DFT results

Calculations on amorphous zirconium scandium oxide (Zr0.65Sc0.35O1.825) with r2SCAN with HSE06's shift (remark: a learned potential made the glass) yield a computed Tauc gap energy ET of 5.10 eV and a n at 633 nm of 2.178.

With r2SCAN with HSE06's shift, we obtain for a-SiBON (26.5 at.% Si, 11.3 at.% B, 46.6 at.% O and 15.5 at.% N) (remark: a learned potential made the glass) a computed Tauc gap energy ET of 5.64 eV and a n at 633 nm of 1.589.